First-principles data

formula, symmetry, case, method, density of states N(E) averaged over approximately E_F ± 0.4 eV [states/eV per atom]
Mg2Y3, No. 123, "neutral magnesium vacancy (site 1 of 2), supercell of 40 atoms", r2SCAN+SOC, 1.178